| formula | symmetry | system | functional | remark | result |
|---|---|---|---|---|---|
| Na2LaYTe4 | P2/m | - | PET-OMat-S (machine-learned potential) | - | E_form -1.4 eV atom⁻¹ |
| Hf2RhAu3 (110) | P4mm | 9.8 Å film | TM | - | vacuum work function 4.6 eV |
| CsAgTeS3 | P2_1/c | - | r2SCAN meta-GGA | - | E_form -0.6 eV atom⁻¹ |
| Ga2TeS | Cm | - | r2SCAN+D3(BJ) | - | volume per atom 26 A^3/atom |
| Sc4Bi2O | I4/mmm | (100) surface, 4.3 Å film | MACE-MPA-0 (machine-learned potential) | - | γ_surf 0.7 J/m2 |
| AgIn8 | I4/mmm | - | DFT (PBEsol) | without LO-TO splitting | highest-frequency Γ mode without LO–TO splitting 114 cm⁻¹ |
| In4Ga2SbP5 | C2/m | - | PET-OMat-S (machine-learned potential) | - | bulk modulus B 64 GPa |
| SnGeO4 | Cmmm | point defect Se_O (next to 2 Ge and 1 Sn), 1 in 16 | r2SCAN+D3(BJ) | doubtful: it includes the strain energy of another functional's geometry | energy of substitution 5.4 eV |
| orthorhombic magnesium silicon nitride | Pna2_1 | point defect Re_Mg, 12.5% Re | r2SCAN0 | - | computed ε(lowest unoccupied) − ε(highest occupied) 2.863 eV; net spin magnetization integrated over the cell 1 μB |
| RuNi2Ga3 (110) | P4/mmm | 8.5 Å film | r2SCAN meta-GGA | - | γ_surf 1.4 J/m2 |
| L11-ordered AuCu | - | point defect Pt_Au, 1 in 16 | HSE06 hybrid DFT | - | energy of substitution -0.3 eV |
| PuSF | P4/nmm | - | HSE06 hybrid DFT | - | net magnetization 1.7 μB per atom |
| MgAg2GeS4 | Pmn2_1 | point defect Si_Ge, 1 in 4 | HSE06 hybrid DFT | - | energy of substitution -1.0 eV |
| Sc2Sb | - | (101) film, about 7 Å thick, with Cu for the outermost Sc | OFR2 | - | average DOS within approximately ±0.2 eV of the Fermi level 0.359 states/eV per atom |
| Hf3ZrC2 | R-3m | point defect Sc_Hf, 1 in 12 | HSE06 hybrid DFT | - | average DOS within approximately ±0.4 eV of the Fermi level 0.425 states/eV per atom |
| In7AlSb8 | Amm2 | point defect In_i^×, 32-atom cell | HSE06 hybrid DFT | - | computed largest gap near EF 0.467 eV; computed ε(lowest unoccupied) − ε(highest occupied) 0.000 eV |